{"formula": "In₄AsN₂P", "sg": "Cm", "xc": "N12", "E_mix (ref. In₄N₃P and In₄As₃P, both Cm) [meV/atom]": 90.42}